Computed values

Q: What does LDA give for face-centered cubic Pt (ε = +3% along [001], all other strain components zero)?
A: The theoretical band gap is 0.00 eV.
In the lab, unstrained Pt (Fm-3m) shows a band gap of 0 eV (a metal, no gap).

Q: What does r2SCANh give for In2AlGaTe4 (space group Cm)?
A: The theoretical band gap is 1.06 eV.

Task: estimate the r²SCAN result for La2NiZn (space group Amm2, No. 38).
Answer: theoretical band gap 0.00 eV

Task: estimate the HSE06 result for Ga3As2Sb (space group Cm, No. 8).
Answer: theoretical band gap 0.38 eV

Q: What does RS-DDH give for Cs2HgBr3Cl (space group Cm, No. 8)?
A: The theoretical band gap is 4.40 eV.

Q: What does HSE06 give for Na2N3I (space group P4/mbm, No. 127)?
A: The theoretical band gap is 4.00 eV.

Q: What does HSE03+SOC give for Cd2GeSiBi4 (space group I-4, No. 82)?
A: The theoretical band gap is 0.00 eV.

Q: What does HSE06 give for BeZnS2 (space group P3m1) (-3% uniaxial strain along [1-100])?
A: The theoretical band gap is 3.86 eV.

Q: What does rVV10 give for MgYCu4 (space group F-43m) (on the lattice of MgYCo4)?
A: The theoretical band gap is 0.00 eV.

Task: estimate the LDA result for CuInSn (space group P2_1/m, No. 11).
Answer: theoretical band gap 0.00 eV

Task: estimate the HSE06 result for Mg2Zn6S5Se3 (space group P3m1, No. 156) (same cell size and shape as Cd2Zn6S5Se3).
Answer: theoretical band gap 2.68 eV

Task: estimate the PBEsol result for TiCuPt (space group P6_3/mmc, No. 194) (same cell size and shape as TiIrPt).
Answer: theoretical band gap 0.00 eV

Task: estimate the DD-RSH-CAM result for Ba2ZnO2Br2 (space group C2/m, No. 12).
Answer: theoretical band gap 6.63 eV

Q: What does HSE06+D3(BJ) give for Ag2BrI (space group P42cm) (remark: doubtful: it relaxed to a cell whose proportions differ from the given one's by over 8%)?
A: The theoretical band gap is 3.01 eV.

Task: estimate the HSE06 result for NbW2Pt3 (space group P4/mmm, No. 123).
Answer: theoretical band gap 0.00 eV

Task: estimate the BLYP result for IrCuMg4 (space group P4/mmm) (on the lattice of IrCuIn4).
Answer: theoretical band gap 0.00 eV